Q: What does r2SCAN give for a niobium substitutional on scandium (NbSc) (3-fold site) in C$_2$SbSc$_3$ (space group P6$_3$/mmc) (1 out of 18) (remark: doubtful: the cells may differ in a second way, such as a distortion that only some of them made, so their differences needn't come from the stated change)?
A: The electronic DOS in a window of about ±0.4 eV centered on the Fermi energy is 0.320 states/eV per atom.

Q: What does TASK give for the (11-20) surface of Ti2Cr2CN3 (space group R-3m) (7.4 Å film) (remark: doubtful)?
A: The WF is 3.55 eV.

Task: estimate the r2SCAN result for the CrRu$_2$ (100) surface (space group C2/m) (18.5 Å thin film).
Answer: electronic DOS in a window of about ±0.2 eV centered on the Fermi energy 1.003 states/eV per atom

Task: estimate the PBEsol result for a gold substitutional on cadmium (AuCd) (site 1 of 3) in Cd$_3$Se$_4$Te$_4$Zn$_5$ (space group Cm) (1 out of 9) (remark: doubtful).
Answer: total spin magnetic moment of the cell 0.461 μB and largest single-site spin moment (m$_{max}$) 0.062 μB

Task: estimate the r2SCAN result for a rubidium substitutional on barium (RbBa) in BaMgS$_4$Si (space group P2$_1$/m) (1 out of 4).
Answer: unit cell dimension a 6.103 Å, cell parameter along the b axis 6.737 Å, lattice parameter c 8.612 Å, average nearest-neighbor distance at the 13-coordinate dopant site 3.608 Å and volume change per atom 2.308 %

Q: What does PBEsol give for the Bi$_4$S$_3$Se$_3$ (110) surface (space group Pmc2$_1$) (7.8 Å thin film)?
A: The mean NN distance is 2.645 Å, the height difference between the highest and lowest nuclei in the film is 6.941 Å and the shortest interatomic distance d$_{min}$ is 2.503 Å.

Task: estimate the PET-OMat-S (machine-learned potential) result for the IrMg$_4$PtSi$_2$ (11-20) surface (space group P-6m2) (8.4 Å thin film).
Answer: surface energy 1.15 J/m²

Task: estimate the LAK result for BaCa$_2$O$_{12}$SrTi$_2$Zr$_2$ (space group R3m) (remark: doubtful: it includes the strain energy of another functional's geometry).
Answer: excess enthalpy over a mechanical mixture of R3m BaSr$_3$Zr$_2$Ti$_2$O$_{12}$ and R3m BaCa$_3$Zr$_2$Ti$_2$O$_{12}$ 3.665 meV atom⁻¹

Task: estimate the PBEsol+DMFT result for a germanium substitutional on carbon (GeC) in AlCCo$_2$Ru (space group P4/mmm) (with 25% germanium).
Answer: maximum long-time d-shell magnetic moment in the paramagnetic phase 0.458 μB and largest instantaneous d-shell magnetic moment 1.498 μB

Q: What does PBEsol give for Au2HgSiSTe3 (space group Cm)?
A: The volume per atom is 27.5 Å^3/atom.

Task: estimate the r2SCAN+D3(BJ) result for a neutral missing platinum atom (VPt) in LaO$_6$PtSb (space group P312) (vs. pure elements, 54 atoms/cell).
Answer: formation energy 6.98 eV

Q: What does HSE06 give for a niobium substitutional on tantalum (NbTa) (next to 2 Ag, 7 Al, 3 Cu and 4 Ta) in AgAl$_2$CuTa$_2$ (space group Pm) (1 out of 12) (remark: doubtful: the average over energy may be far from the value at the Fermi level itself, and can even change the other way)?
A: The electronic DOS in a window of about ±0.4 eV centered on the Fermi energy is 0.407 states/eV per atom.